DFT results

| formula | space group | theory | result |
|---|---|---|---|
| FeBe3 | P-4m2 | DFT (r2SCAN) | total magnetic moment per atom 0.0 μB/atom |
| Cs₂ReCl₄F₂ | #12 | r²SCAN+rVV10 | current spin polarization along the optimal direction 0.0 %; maximum altermagnetic splitting ΔE_max 0.00 eV; average altermagnetic spin splitting 0.000 eV |